{"formula": "a-InGaZnO₄ cooled at a rate of 3 × 10¹² K/s", "case": "O atom (bonded to 2 In and 2 Ga at 1.88 to 2.41 Å), pristine, quenched model 7", "xc": "LAK on r2SCAN geometries", "remark": "such values missed their lab check; a learned potential made the glass", "¹⁷O quadrupolar coupling constant C_Q [MHz]": -3.84}